Calculated properties

monoclinic C$_6$H$_6$N$_2$OS$_2$ (space group P2$_1$) / r²SCAN+rVV10 / bulk/shear modulus ratio: 2.75 / longitudinal acoustic velocity: 3.48 km s⁻¹ / S-wave velocity V$_S$: 1.72 km s⁻¹ / average sound velocity: 1.93 km s⁻¹ / Debye characteristic temperature: 258 K / κ$_L$,min: 0.77 W/mK
tetragonal LaNiPdP$_2$ (space group P4/nmm) / r2SCAN (remark: metallic, and in good metals electrons carry most of the heat) / bulk/shear modulus ratio: 2.05 / longitudinal acoustic velocity: 5.54 km s⁻¹ / S-wave velocity V$_S$: 3.01 km s⁻¹ / average sound velocity: 3.36 km s⁻¹ / Debye characteristic temperature: 392 K / κ$_L$,min: 0.99 W/mK
rhombohedral Mg$_2$RuZn$_3$ (space group R-3m) / r2SCAN (remark: metallic, and in good metals electrons carry most of the heat) / bulk/shear modulus ratio: 2.06 / longitudinal acoustic velocity: 5.24 km s⁻¹ / S-wave velocity V$_S$: 2.84 km s⁻¹ / average sound velocity: 3.17 km s⁻¹ / Debye characteristic temperature: 377 K / κ$_L$,min: 0.97 W/mK
SrNi2O4 (space group P21/m) / r²SCAN+U / bulk/shear modulus ratio: 2.36 / longitudinal acoustic velocity: 6.17 km s⁻¹ / S-wave velocity V$_S$: 3.21 km s⁻¹ / average sound velocity: 3.59 km s⁻¹ / Debye characteristic temperature: 467 K / κ$_L$,min: 1.3 W/mK
cubic Sr$_2$Ca$_6$PtAg (space group Fm-3m) / r2SCAN (remark: metallic, and in good metals electrons carry most of the heat) / bulk/shear modulus ratio: 2.26 / longitudinal acoustic velocity: 3.53 km s⁻¹ / S-wave velocity V$_S$: 1.86 km s⁻¹ / average sound velocity: 2.08 km s⁻¹ / Debye characteristic temperature: 182 K / κ$_L$,min: 0.35 W/mK
monoclinic CaPd$_3$P$_2$ (space group C2/m) / r2SCAN (remark: metallic, and in good metals electrons carry most of the heat) / bulk/shear modulus ratio: 2.73 / longitudinal acoustic velocity: 5.07 km s⁻¹ / S-wave velocity V$_S$: 2.52 km s⁻¹ / average sound velocity: 2.82 km s⁻¹ / Debye characteristic temperature: 330 K / κ$_L$,min: 0.86 W/mK
orthorhombic Sm$_3$Zn$_{11}$ (space group Immm) / r2SCAN (remark: metallic, and in good metals electrons carry most of the heat) / bulk/shear modulus ratio: 1.93 / longitudinal acoustic velocity: 4.23 km s⁻¹ / S-wave velocity V$_S$: 2.34 km s⁻¹ / average sound velocity: 2.61 km s⁻¹ / Debye characteristic temperature: 297 K / κ$_L$,min: 0.72 W/mK
rhombohedral Ba$_5$Al$_9$ (space group R-3m) / r2SCAN (remark: metallic, and in good metals electrons carry most of the heat) / bulk/shear modulus ratio: 1.30 / longitudinal acoustic velocity: 4.48 km s⁻¹ / S-wave velocity V$_S$: 2.76 km s⁻¹ / average sound velocity: 3.04 km s⁻¹ / Debye characteristic temperature: 298 K / κ$_L$,min: 0.60 W/mK